Calculated properties

| compound | symmetry | case | lab value | theory | remark | highest phonon wavenumber at q = 0 (without LO–TO splitting) [1/cm] |
|---|---|---|---|---|---|---|
| γ-SnF2 | P41212 | +2% biaxial strain in the (001) plane | - | DFT (PBEsol) | without LO-TO splitting | 412 |
| Ga2SeTe2 | - | sheet | - | DFT (PBE) | without LO-TO splitting | 214 |
| tetragonal PbTiO3 | - | under uniaxial strain of -1.6% in the [110] direction | unstrained PbTiO3 (tetragonal, P4mm): highest zone-centre phonon 794 cm⁻¹ (single crystal, A1(LO3) mode, Raman) | PET-OMat-S+D3(BJ) (machine-learned potential) | without LO-TO splitting | 704 |
| ordered InP0.5As0.5 | P3m1 | - | - | r2SCAN+D4 | without LO-TO splitting | 309 |
| CaF2-type CoSi2 | - | under biaxial strain of -0.75% in the (001) plane | - | DFT (PBE) | without LO-TO splitting | 335 |
| Ba2ZrTiO6 | Fm-3m | under biaxial strain of -2% in the (001) plane | - | r2SCAN meta-GGA | without LO-TO splitting | 822 |
| Ge3Si | P-6m2 | - | - | PET-OMAD-S (machine-learned potential) | without LO-TO splitting | 443 |
| MgHgZnTe3 | P3m1 | - | - | PET-OMAD-S (machine-learned potential) | without LO-TO splitting | 260 |